PET-OMAD-S (machine-learned potential) gives Ru3O in P-31c an elastic constant C44 of 83.88 GPa. PET-MAD-S 1.6 (machine-learned potential) gives Hg4S3Te in P3m1 an elastic constant C44 of 10.90 GPa, a Poisson's ratio (Hill average) of 0.373, a longitudinal speed of sound in a polycrystal of 2.978 km/s, a transverse speed of sound in a polycrystal of 1.340 km/s and an elastic Debye temperature of 147.7 K.